Calculated properties

LDA run on VTaHf₂S₄Se₄ [C2/m] finished: magnetic moment = 0.14 μB per atom
LAK run on In4Ni4Bi3Sb [P-43m] finished: density of states within about 0.4 eV of the Fermi level = 0.408 states/eV per atom